Simulation summary

Compound & Space group & System & Theory & Colour coordinate b* & C* value in CIELAB colour space & Integrated solar absorptance A$_{sol}$ of an optically flat surface [%] & T$_{vis}$ (daylight, 10 nm thick film) [%] \\
\hline
molybdenum iron boride MoFe$_{2}$B$_{4}$ & Immm & wavelength: 633, thickness: 10 & r²SCAN & 2 & 2 & 44 & 19 \\